| Compound | Symmetry | System | Functional | Remark | Result | observed |
|---|---|---|---|---|---|---|
| SrAuAs | P63/mmc | (11-24) surface | DFT (r2SCAN) | - | ionisation energy 3.62 eV | - |
| bismuth tungsten oxide | No. 41 | (110) surface plane | DFT (r2SCAN) | - | ionisation energy 6.43 eV | - |
| Ni4Sb3Te5 | No. 146 | (10-14) surface plane, nonmagnetic calculation | r2SCAN+rVV10 | - | E_surf 0.70 J/m² | - |
| CsNa3Li12Ge4O16 | No. 87 | - | DFT (r2SCAN) | - | total magnetic moment per atom 0.00 μ_B/atom | - |
| KAuO | No. 139 | neutral V_{K} center, K-rich regime | DFT (r2SCAN) | - | formation energy 3.36 eV | - |
| perovskite YTiO3 | No. 62 | (100) surface plane | r2SCAN+U | - | E_ads(H) on an anion 0.61 eV | - |
| skutterudite Sn3Ir2Te3 | No. 148 | - | r2SCAN+rVV10 | - | cell volume per atom 25.7 Å3/atom | - |
| β-Ga2Se3 | Cc | Cu on Ga's site | r2SCAN, against HSE06's band edges | - | defect luminescence band maximum 0.45 eV; defect capture barrier E_b (classical) 0.31 eV | - |
| Ti5Si4 | No. 92 | Be_{i} center | DFT (r2SCAN) | - | Be–host binding energy for a single guest atom -1.52 eV; excess volume of the cell with one added Be atom over the pristine cell 6.4 Å³; net spin moment change of the simulation cell after inserting one beryllium atom 0.00 μB | - |
| LiMnI3 | No. 148 | - | r2SCAN+U+rVV10 | - | formation enthalpy -1.02 eV atom⁻¹ | - |
| Dy2NiSi2 | No. 12 | - | r2SCAN+rVV10 | 4f moments left out; the magnetic order is undecided | maximum local magnetic moment 0.16 μB; μ_0M_s 0.08 T; unsigned degree of spin polarisation at E_F 37 % | - |
| Ba2Pb(AsO4)2 | No. 166 | (10-11) surface plane | DFT (PBEsol) | perhaps lowered by a distortion | E_surf 0.83 J/m² | - |
| Ca8Ta11SbO38 | No. 3 | (10-1) surface plane | DFT (r2SCAN) | - | E_surf 1.07 J/m² | - |
| cubic diindium trioxide | - | neutral V_{O} center, O-rich regime | DFT (r2SCAN) | - | formation energy 4.04 eV | - |
| CrPt2 | No. 139 | C_{i} center | DFT (r2SCAN) | - | C–host binding energy for a single guest atom -2.32 eV; excess volume of the cell with one added C atom over the pristine cell 6.4 Å³; net spin moment change of the simulation cell after inserting one carbon atom 0.19 μB | - |
| Ag3Sn4Se8 | C2/m | (100) surface | DFT (r2SCAN) | - | E_surf 0.30 J/m² | - |
| GaVMoO7 | No. 2 | - | r2SCAN+U | - | shear modulus μ 29 GPa; elastic modulus 77 GPa | - |
| Y2PbO | I-42d | - | DFT (r2SCAN) | - | crystal density 6.96 g cm⁻³; energy relative to competing phases 236 meV per atom; atomization energy per atom 5.30 eV atom⁻¹ | - |
| Sr2Rh3Zn | No. 166 | - | DFT (r2SCAN) | - | cell volume per atom 19.1 Å3/atom | - |
| YCrO3 | Pnma | - | hybrid DFT (HSE06) | - | calculated smallest direct band-gap energy E_g,dir 4.51 eV; calculated E_g (with SOC) 4.42 eV | - |
| Al7C3N3 | No. 186 | - | DFT (PBEsol) | - | compression modulus 174 GPa | - |
| Ca2MgAl | No. 225 | - | r2SCAN+rVV10 | - | calculated band gap 0.00 eV | - |
| YNi4Zn8 | No. 139 | - | DFT (r2SCAN) | - | crystal density 7.88 g cm⁻³; energy relative to competing phases 15 meV per atom; atomization energy per atom 2.95 eV atom⁻¹; electronic density of states at the Fermi level N(E_F) 0.50 per eV per atom | - |
| Ba2BiInO6 | No. 225 | - | DFT (r2SCAN) | - | cell volume per atom 15.2 Å3/atom | - |
| GaTiF6 | No. 2 | - | r2SCAN+U | - | compression modulus 29 GPa | - |
| Sr5Ta4O15 | No. 164 | - | r2SCAN+rVV10 | - | total magnetic moment per atom 0.00 μ_B/atom | - |
| Ba5YO6 | No. 12 | (001) surface plane | DFT (r2SCAN) | on (001), next to Ba and O | dissociative adsorption barrier of gas-phase H2 (r2SCAN) 0.224 eV; energy of dissociatively adsorbed H2 with adjacent fragments, using the r²SCAN functional -0.22 eV; r2SCAN transition-state energy for H2 dissociation 0.22 eV | - |
| NbSi | No. 62 | - | r2SCAN+rVV10 | - | formation enthalpy -0.61 eV atom⁻¹ | - |
| Be8Cd7PbSn16P32 | No. 81 | (121) surface plane | DFT (r2SCAN) | - | E_surf 0.76 J/m² | - |
| antiperovskite Sr3SnO | No. 221 | - | r2SCAN+rVV10 | - | crystal density 4.92 g cm⁻³; energy relative to competing phases -65 meV per atom; atomization energy per atom 4.17 eV atom⁻¹ | density 4.78 g/cm³ (perovskite type) |
| LiRhTe2 | No. 164 | - | r2SCAN+rVV10 | - | formation enthalpy -0.69 eV atom⁻¹ | - |
| KLaW2O8 | C2/m | - | r2SCAN+rVV10 | - | CBM effective mass 6.48 m_0 | - |